DFT results

Task: estimate the DFT-PBEsol result for W₄Zn₃CdO₁₆ in P2, No. 3 ((100) in-plane biaxial strain of -1%).
Answer: energy relative to the unstrained cell 1.520 meV/atom and mean in-plane stress, positive in tension -2.179 GPa

Task: estimate the SevenNet-l3i5+D3(BJ) (machine-learned potential) result for SiP in R3m, No. 160 (+2% [11̄00] uniaxial strain).
Answer: energy relative to the unstrained cell 3.037 meV/atom and uniaxial stress, positive in tension 2.499 GPa

Task: estimate the CHGNet 0.3.0 (machine-learned potential) result for GaYCO in R3̄m, No. 166 (-3% [11̄00] uniaxial strain).
Answer: energy relative to the unstrained cell 5.526 meV/atom and uniaxial stress, positive in tension -4.305 GPa

Task: estimate the DFT (LDA) result for AlGaS₂Se in Cm, No. 8 (-1.2% [010] uniaxial strain).
Answer: energy relative to the unstrained cell 1.053 meV/atom and uniaxial stress, positive in tension -1.193 GPa

Task: estimate the DFT-PBEsol result for SnAg₂MgS₄ in P4̄2m, No. 111 ((001) in-plane biaxial strain of -2%).
Answer: energy relative to the unstrained cell 2.968 meV/atom and mean in-plane stress, positive in tension -1.006 GPa

Task: estimate the DFT-r2SCAN result for Si-III (-1.5% [001] uniaxial strain).
Answer: energy relative to the unstrained cell 2.431 meV/atom and uniaxial stress, positive in tension -2.828 GPa

Q: What does DFT-r2SCAN give for Y₃MgN in Pm3̄m, No. 221 ((001) in-plane biaxial strain of +3%, no out-of-plane cell relaxation)?
A: The energy relative to the unstrained cell is 20.89 meV/atom and the mean in-plane stress, positive in tension is 4.420 GPa.

Q: What does PBE0 give for ordered Si₀.₅Ge₀.₂₅Sn₀.₂₅ in Fmm2, No. 42 (+1% [001] uniaxial strain) (remark: doubtful: the k-mesh, or the interpolation on it, may be too coarse)?
A: The energy relative to the unstrained cell is 0.785 meV/atom and the uniaxial stress, positive in tension is 1.176 GPa.

Q: What does BEEF-vdW give for NiIrW₂ in Pmm2, No. 25 (+3% [100] uniaxial strain) (remark: doubtful)?
A: The energy relative to the unstrained cell is 16.15 meV/atom.

Task: estimate the DFT-r2SCAN result for Sr2CaPbTe4 in P2/m (+0.5% uniaxial strain along [001]).
Answer: energy relative to the unstrained cell 0.136 meV/atom and uniaxial stress, positive in tension 0.243 GPa

Task: estimate the r²SCAN+D3(BJ) result for Mg8SeSTe6 in Pm (-2% uniaxial strain along [010]).
Answer: energy relative to the unstrained cell 1.595 meV/atom and uniaxial stress, positive in tension -0.842 GPa

Task: estimate the PET-MAD-S 1.6+D3(BJ) (machine-learned potential) result for zincblende HgTe ((001) in-plane biaxial strain of +2.4%).
Answer: energy relative to the unstrained cell 2.965 meV/atom and mean in-plane stress, positive in tension 0.625 GPa